Simulation summary

| crystal | space group | system | method | result |
|---|---|---|---|---|
| rhombohedral ZrScN$_{2}$ | R-3m | point defect As$_{\mathrm{N}}$, site fraction 1/14 | r2SCAN+D3(BJ)-ATM | electronic DOS in a window of about ±0.4 eV centered on the Fermi energy 0.237 states/eV per atom |
| cubic Co$_{3}$Fe | Pm-3m | - | DFT-PBEsol | electronic DOS in a window of about ±0.4 eV centered on the Fermi energy 1.206 states/eV per atom; spin polarisation of the electronic states near the Fermi level -36.40 %; maximum site-projected spin moment 2.572 μ_B |
| tetragonal In$_{2}$Cu$_{3}$PdZr$_{2}$ | P-4m2 | point defect Zr$_{\mathrm{In}}$[0], 32-atom supercell | DFT-HSE06 | electronic DOS in a window of about ±0.4 eV centered on the Fermi energy 0.277 states/eV per atom |
| rhombohedral Ga$_{3}$Zn$_{3}$V | R-3m | neutral vanadium interstitial, 28-atom supercell | HISS | electronic DOS in a window of about ±0.4 eV centered on the Fermi energy 0.240 states/eV per atom |